Calculations on the reaction C5H13O2Si* + H2O → C5H14O3Si + H* at a full inhibitor layer of trimethoxy(propyl)silane (bound by Si(nPr)(OMe)3 + H* → SiC5H13O2* + CH4O; 1.8 per nm²) on H/O/TiN(111) with a full O layer on the next-layer N sites and an H:O ratio of 1:3, H sitting on O (surface cell area 1.62 nm², p = 10 Pa) with transition-state theory on rev-vdW-DF2//r2SCAN+rVV10 (remark: r2SCAN+rVV10 missed its lab check on layers' densities and losses; other bonds change too; with estimated vibrations) yield a log10 of the net rate per site in s⁻¹, ignoring competing reactions (150 °C) of -22.0, a log10 of the net rate per site in s⁻¹, ignoring competing reactions (250 °C) of -17.7, a log10 of the net rate per site in s⁻¹, ignoring competing reactions (350 °C) of -14.7 and a log10 of the net rate per site in s⁻¹, ignoring competing reactions (450 °C) of -12.5.
Calculations on RuO4 adsorbed on hydroxylated rutile SnO₂(110), with 4.7 terminal OH and 4.7 bridging OH per nm² (1.29 nm² supercell) with r2SCAN+rVV10 (remark: sensitive to the slab's thickness) yield a shortest distance from the molecule's O to the surface's H of 2.25 Å and a net Bader charge of the adsorbed molecule of -0.04 e.
Calculations on the reaction Ru(EtCp)2 → C14H17Ru* + H* (by C-H scission; Ru(EtCp)2 = bis(ethylcyclopentadienyl)ruthenium) at a full inhibitor layer of phenylphosphonic acid (bound by PhPO3H2 → PC6H6O3* + ½ H2; 1.9 per nm²), less one molecule per cell, on pristine Ru(0001) (surface cell area 1.57 nm², p = 10 Pa) with transition-state theory on rev-vdW-DF2//r2SCAN+rVV10 (remark: not checked against measurements; with estimated vibrations) yield a Arrhenius activation energy of the reaction from the adsorbed state (250 °C) of 0.07 eV, a log10 of the rate constant of the reaction from the adsorbed state in s⁻¹ (250 °C) of 12.4, a log10 of the reverse rate constant in s⁻¹ (250 °C) of 6.8 and a log10 of the reaction probability per collision (250 °C) of 0.0.
Calculations on the reaction O-H* + MoCl5 → O-MoCl4* + HCl at a full inhibitor layer of benzoic acid (bound by PhCOOH + OH* → C7H5O2* + H2O; 3.4 per nm²), less one molecule per cell, on a-SiO₂ slab with 4.1 surface OH per nm² (surface cell area 1.45 nm², p = 10 Pa) with transition-state theory on r2SCAN+rVV10 (remark: not checked against measurements; one patch of a glass that a learned potential made; the slab has a lower form; with estimated vibrations) yield a Arrhenius activation energy of the reaction from the adsorbed state (400 °C) of 1.67 eV, a log10 of the prefactor of the reaction from the adsorbed state in s⁻¹ (400 °C) of 13.2, a log10 of the rate constant of the reaction from the adsorbed state in s⁻¹ (400 °C) of 0.7, a log10 of the reverse rate constant in s⁻¹ (400 °C) of 8.0 and a log10 of the reaction probability per collision (400 °C) of -8.1.